DFT results

According to PBE0-D3(BJ), gaseous Al(SiMe3)Cl2 has a Al-Si distance (centre to ligand) of 2.447 Å, a Al-Cl distance (centre to ligand) of 2.103 Å, an intrinsic atomic orbital charge on the central Al of 0.75 e and a Bader charge on the central Al of 2.12 e.

At the ωB97X-D3(BJ) level, the gas-phase reaction Al(CH3CH(CH3)O)(CH3)2 + Si(OH)3(Si(OH)3) → Al(Si(OH)3)(CH3)2 + Si(OH)3(OCH(CH3)2) (second reactant: a molecular model of an oxygen vacancy, which is an Si-Si bond; surface modeled: silica) shows a Al-Si distance (new bond in the first product) of 2.45 Å, a Al-Si Mayer bond order (new bond in the first product) of 0.88, a Hirshfeld charge on the Al in the first product of 0.51 e, a Si-O distance (new bond in the second product) of 1.62 Å, a Si-O Mayer bond order (new bond in the second product) of 1.20 and a Hirshfeld charge on the Si in the second product of 0.56 e.